Calculated properties

| formula | symmetry | system | theory | remark | VBM depth below vacuum [eV] | measured |
|---|---|---|---|---|---|---|
| CdCl2O2Pb2 | C2/m, no. 12 | 2D form, 1-layer slab | TM | - | 5.97 | - |
| Bi2F8Zn (010) surface | C2/m, no. 12 | 3.7-Å-thick slab | HISS | - | 9.10 | - |
| Cl6CsV (110) surface | F-43m, no. 216 | 10.6-Å-thick slab | DFT (PBEsol) | - | 7.03 | - |
| Ga3NP2 (010) surface | Imm2, no. 44 | 10.9-Å-thick slab | r2SCAN+rVV10 | - | 5.46 | - |
| Ca2O5W (001) surface | C2, no. 5 | 16.1-Å-thick slab | HSE06 hybrid DFT | - | 6.30 | - |
| Ag2Cu2TeO6 | - | (010) film, about 9 Å thick (on the ordered crystal's own axes), with Zn for the outermost Cu | r2SCAN meta-GGA | - | 4.78 | - |
| InGa2BAs4 | Cm | (010) surface, 3.9 Å film | r2SCAN meta-GGA | - | 5.52 | - |
| CdK2S4Sn (100) surface | C2, no. 5 | 14.2-Å-thick slab | HSE06 hybrid DFT | - | 6.35 | - |
| FNdS (100) surface | P4/nmm, no. 129 | 3.9-Å-thick slab | DFT (PBEsol) | - | 5.36 | - |
| potassium hexafluoronickelate(IV) (K2NiF6) | Fm-3m, no. 225 | (110) facet, 11.4-Å-thick slab | r2SCAN meta-GGA | - | 8.57 | - |
| Cd2HgSe2Te (010) surface | Imm2, no. 44 | 11.1-Å-thick slab | mBEEF | - | 5.69 | - |
| GeK2MgSe4 | - | film, in (100) orientation,, ca. 12 Å thick, in the ordered crystal's own setting | r2SCAN meta-GGA | - | 6.04 | - |
| CF2Sc2 | - | 2D form | HSE06 hybrid DFT | - | 5.26 | - |
| AsGa5N2P2 (100) surface | Imm2, no. 44 | 7.3-Å-thick slab | DFT-LDA | - | 4.76 | - |
| CrMgO3 (10-11) surface | R-3, no. 148 | 8.2-Å-thick slab | HSE06 hybrid DFT | - | 5.28 | - |
| Cs2AuBr7 | I4/mmm | (100) surface, 8.0 Å film | BLYP | - | 5.87 | - |
| Cd2S2Se3Zn3 (11-20) surface | R3m, no. 160 | 8.0-Å-thick slab | DFT-LDA | - | 6.01 | - |
| hexagonal cadmium telluride (10-10) surface | - | 15.8-Å-thick slab | r2SCAN+rVV10 | - | 5.55 | CdTe (phase not stated): ionisation energy 5.78 eV (photothreshold) |
| ScBr3 | R-3 | sheet, 3 layers | DFT-LDA | - | 7.52 | - |
| Cl6KV (110) surface | F-43m, no. 216 | 10.2-Å-thick slab | HSE06 hybrid DFT | - | 8.12 | - |
| scandium chromite (ScCrO3) | Pnma, no. 62 | (001) facet, 10.0-Å-thick slab | DFT (PBEsol) | not the ground state | 4.15 | - |
| BaSn5Te6 (010) surface | C2/m, no. 12 | 20.4-Å-thick slab | DFT (PBEsol) | - | 4.75 | - |
| lanthanum(III) selenide (La2Se3) | R-3c, no. 167 | (0001) facet, 13.0-Å-thick slab | DFT-LDA | - | 6.81 | - |
| CsRbPb2Bi2 | Imm2 | (010) surface, 10.5 Å film | HSE06 hybrid DFT | - | 3.62 | - |